Computed values

monoclinic HfSSe (space group C2/m), +1.2% [010]/[100] shear strain by GW (G0W0@PBE) -> theoretical minimum direct energy gap 1.115 eV
monoclinic AlBP2 (space group Pm), -1% uniaxial strain parallel to [001] by PBE0@PBE -> theoretical minimum direct energy gap 2.096 eV